C$_{16}$H$_{28}$Cl$_{2}$F$_{6}$P$_{2}$Pd (#2) was studied in r2SCAN+rVV10 shifted to the HSE06 gap, where its refractive index for 589 nm light polarised at an angle of 18° to the b-axis equals 1.65, its principal index of refraction at λ = 589 nm with vibration direction 35° from c equals 1.72 and its refractive index at 589 nm in a direction 36° from the a axis equals 1.75.